r2SCAN+DMFT at 600 K with a fixed double counting, paramagnetic predicts that tetragonal Sc2ZrFe4Ru2Sb3 (No. 139) (double counting: fixed, bands: r2scan, kelvin: 600) has a band gap of the paramagnetic state from DMFT of 0.0 eV, a maximum persistent local magnetic moment along one axis in the paramagnetic state (DMFT) of 0.52 Bohr magnetons and a largest DMFT instantaneous on-site magnetic moment (z component) of 1.67 Bohr magnetons.